DFT results

BH2OC(CH3)(CHC(CH3)(O))* → BH2* + acac* on Ru(0001) (acac: acetylacetonate) was studied in RPBE//rev-vdW-DF2, where its forward activation barrier from the adsorbed reactant equals 1.01 eV and its ETS relative to the gas-phase reactant equals 0.46 eV.